Simulation summary

Q: What does r²SCAN ΔSCF on r²SCAN+rVV10 geometries give for a Ga atom (bonded to 3 Cl, and to O of the surface) of intact adsorbed GaCl3 on amorphous Al2O3 with 7.2 OH groups/nm² (surface coverage 0.90 nm⁻²) (remark: its lab check passed, but had no case like this; one small patch, and a learned potential made the glass; the surface is metastable, as it has a lower form; its calibration, in a metal, may not carry over; a bond of the surface opens)?
A: The binding energy Eb of the gallium 2p3/2 level with respect to the vacuum level of the surface without adsorbates (calibrated to one measured line) is 1123.59 eV.

Q: What does RPBE ΔSCF on r²SCAN+rVV10 geometries give for a Ga atom (in C2H5Ga; bonded to C, and to 2 Ni of the surface) of reacted GaEt3 (split into C2H5Ga (on Ni) and 2 × C2H5 (on Si)) on NiSi(010) (clean surface, Pnma indexing, b = shortest axis) (surface coverage 0.89 nm⁻²) (remark: its lab check passed, but had no case like this; the thin slab distorts; the surface is metastable, as it has a lower form; its calibration, in a metal, may not carry over; other products may be lower)?
A: The Ga 2p3/2 core-level binding energy (CLBE, Fermi-level reference, aligned to one measured peak) is 1116.63 eV.

Task: estimate the PBEsol ΔSCF on r²SCAN+rVV10 geometries result for a Ga atom (in CH3Ga; bonded to C, and to 2 O of the surface) of the adsorbed product of the step O-H* + O-GaMe2* → (O)2GaMe* + CH4 (earlier: GaMe3 binds at O-H and loses Me as CH4) on amorphous SiO2 with 4.1 OH groups/nm² (surface coverage 0.69 nm⁻²) (remark: its lab check passed, but had no case like this; one small patch, and a learned potential made the glass; the surface is metastable, as it has a lower form; its calibration, in a metal, may not carry over; the product may have lower forms).
Answer: binding energy Eb of the gallium 2p3/2 level with respect to the vacuum level of the surface without adsorbates (calibrated to one measured line) 1124.05 eV

Task: estimate the HSE06 ΔSCF on r²SCAN+rVV10 geometries result for a surface Ga atom (bonded to 3 O, and to F of the adsorbate; 1.6 Å below the adsorbate-free surface's top heavy atom) beside reacted F2 (split into F (on Ga and Zn) and F (on Zn)) on bare a-InGaZnO4 (surface coverage 0.86 nm⁻²) (remark: its lab check passed, but had no case like this; one small patch, and a learned potential made the glass; its calibration, in a metal, may not carry over; other products may be lower).
Answer: binding energy Eb of the gallium 2p3/2 level with respect to the vacuum level of the surface without adsorbates (calibrated to one measured line) 1123.17 eV

Task: estimate the r²SCAN ΔSCF on r²SCAN+rVV10 geometries result for a Ga atom (in C2H6Ga; bonded to 2 C, and to 2 O of the surface) of reacted GaMe3 (split into C2H6Ga (on O) and CH3 (on Zn)) on hydroxylated wurtzite ZnO(0001), with 5.6 bridging OH per nm² (coverage 0.92 per nm²) (remark: its lab check passed, but had no case like this; the slab has an unscreened polarization field; the slab's own field lowers the top's lines by roughly 0.2 eV against the substrate's; its calibration, in a metal, may not carry over; other products may be lower).
Answer: binding energy Eb of the gallium 2p3/2 level with respect to the vacuum level of the surface without adsorbates (calibrated to one measured line) 1120.38 eV

Task: estimate the RPBE ΔSCF on r²SCAN+rVV10 geometries result for a Ga atom (bonded to 3 C, and to 3 Cu of the surface) of intact adsorbed GaEt3 on bare Cu(111) (coverage 1.14 per nm²) (remark: its lab check passed, but had no case like this; its calibration, in a metal, may not carry over).
Answer: Ga 2p3/2 core-level binding energy (CLBE, Fermi-level reference, aligned to one measured peak) 1115.54 eV

Task: estimate the r²SCAN ΔSCF on r²SCAN+rVV10 geometries result for a surface Ga atom (bonded to 3 As, and to Cl of the adsorbate; 0.3 Å below the adsorbate-free surface's top heavy atom) beside reacted HCl (split into Cl (on Ga) and H (on As)) on clean (110)-oriented GaAs surface (surface coverage 0.74 nm⁻²) (remark: its lab check passed, but had no case like this; its calibration, in a metal, may not carry over; other products may be lower).
Answer: binding energy Eb of the gallium 2p3/2 level with respect to the vacuum level of the surface without adsorbates (calibrated to one measured line) 1121.55 eV

Q: What does r²SCAN ΔSCF on r²SCAN+rVV10 geometries give for a surface Ga atom (bonded to 3 N, and to O of the adsorbate; level with the adsorbate-free surface's top heavy atom) beside reacted acetic acid (split into C2H3O2 (on Ga) and H (on N)) on bare GaN(10-10) (coverage 1.01 per nm²) (remark: its lab check passed, but had no case like this; its calibration, in a metal, may not carry over; other products may be lower)?
A: The binding energy Eb of the gallium 2p3/2 level with respect to the vacuum level of the surface without adsorbates (calibrated to one measured line) is 1121.86 eV.

Task: estimate the PBEsol ΔSCF on r²SCAN+rVV10 geometries result for a Ga atom (in ClGa; bonded to Cl, and to 3 Ru of the surface) of reacted GaCl3 (split into ClGa (on Ru) and 2 × Cl (on Ru)) on bare Ru(0001) (coverage 0.99 per nm²) (remark: its lab check passed, but had no case like this; its calibration, in a metal, may not carry over; other products may be lower).
Answer: Ga 2p3/2 core-level binding energy (CLBE, Fermi-level reference, aligned to one measured peak) 1116.38 eV

Q: What does PBEsol ΔSCF on r²SCAN+rVV10 geometries give for a surface Ga atom (bonded to 3 O; 0.4 Å below the surface's top heavy atom; one of 4 alike) of adsorbate-free β-Ga2O3(010) (remark: its lab check passed, but had no case like this; the surface is metastable, as it has a lower form; its calibration, in a metal, may not carry over)?
A: The Ga 2p3/2 CEBE (vs. vacuum, calibrated to one measured line) is 1123.39 eV.

Q: What does PBEsol ΔSCF on r²SCAN+rVV10 geometries give for a Ga atom (bonded to 3 C, and to N of the surface) of intact adsorbed GaMe3 on β-Si3N4(0001) with 6.0 NH2 and 6.0 NH per nm² (coverage 0.67 per nm²) (remark: its lab check passed, but had no case like this; its calibration, in a metal, may not carry over)?
A: The binding energy Eb of the gallium 2p3/2 level with respect to the vacuum level of the surface without adsorbates (calibrated to one measured line) is 1119.92 eV.

Task: estimate the r²SCAN ΔSCF on r²SCAN+rVV10 geometries result for a Ga atom (bonded to 3 C) of gaseous trimethylgallium (GaMe3) (gas phase, single molecule) (remark: its lab check passed, but lacked some of these elements; its calibration, in a metal, may not carry over).
Answer: Ga 2p3/2 CEBE (vs. vacuum, calibrated to one measured line) 1123.16 eV

Task: estimate the RPBE ΔSCF on r²SCAN+rVV10 geometries result for a Ga atom (bonded to 3 Cl, and to Ir of the surface) of intact adsorbed GaCl3 on bare (111)-oriented iridium surface (surface coverage 0.98 nm⁻²) (remark: its lab check passed, but had no case like this; its calibration, in a metal, may not carry over; at best metastable, as a reacted form is lower).
Answer: Ga 2p3/2 core-level binding energy (CLBE, Fermi-level reference, aligned to one measured peak) 1116.73 eV

Task: estimate the PBEsol ΔSCF on r²SCAN+rVV10 geometries result for a Ga atom (in C4H10Ga; bonded to 2 C, and to Cl of the surface) of reacted GaEt3 (split into C4H10ClGa (with Cl from the slab, with no bond to the surface) and C2H5 (on Si)) on Cl-terminated Si(100)-(2×1) (one Cl per dimer atom) (surface coverage 0.85 nm⁻²) (remark: its lab check passed, but had no case like this; its calibration, in a metal, may not carry over; other products may be lower).
Answer: binding energy Eb of the gallium 2p3/2 level with respect to the vacuum level of the surface without adsorbates (calibrated to one measured line) 1122.44 eV

Task: estimate the PBEsol ΔSCF on r²SCAN+rVV10 geometries result for a Ga atom (in C2H6Ga; bonded to 2 C, and to 2 Si and 2 Ti of the surface) of reacted GaMe3 (split into C2H6Ga (on Si and Ti) and CH3 (on Si and Ti)) on bare C54-TiSi2(001) (coverage 0.64 per nm²) (remark: its lab check passed, but had no case like this; the thin slab distorts; the surface is metastable, as it has a lower form; its calibration, in a metal, may not carry over; other products may be lower).
Answer: Ga 2p3/2 core-level binding energy (CLBE, Fermi-level reference, aligned to one measured peak) 1116.64 eV

Q: What does RPBE ΔSCF on r²SCAN+rVV10 geometries give for a Ga atom (bonded to 4 Mo of the surface) of reacted GaCl3 (split into Ga (on Mo) and 3 × Cl (on Mo)) on bare (110)-oriented molybdenum surface (surface coverage 0.89 nm⁻²) (remark: its lab check passed, but had no case like this; its calibration, in a metal, may not carry over; other products may be lower)?
A: The Ga 2p3/2 core-level binding energy (CLBE, Fermi-level reference, aligned to one measured peak) is 1115.64 eV.

Q: What does r²SCAN ΔSCF on r²SCAN+rVV10 geometries give for a Ga atom (bonded to 3 C, and to O of the surface) of intact adsorbed GaEt3 on amorphous HfO2 with 6.7 OH groups/nm² (surface coverage 0.84 nm⁻²) (remark: its lab check passed, but had no case like this; one small patch, and a learned potential made the glass; its calibration, in a metal, may not carry over)?
A: The binding energy Eb of the gallium 2p3/2 level with respect to the vacuum level of the surface without adsorbates (calibrated to one measured line) is 1120.29 eV.

Task: estimate the r²SCAN ΔSCF on r²SCAN+rVV10 geometries result for a Ga atom (in C4H10Ga; bonded to 2 C, and to 4 W of the surface) of reacted GaEt3 (split into C4H10Ga (on W) and C2H5 (on W)) on bare (110)-oriented tungsten surface (surface coverage 0.88 nm⁻²) (remark: its lab check passed, but had no case like this; its calibration, in a metal, may not carry over; other products may be lower).
Answer: Ga 2p3/2 core-level binding energy (CLBE, Fermi-level reference, aligned to one measured peak) 1116.07 eV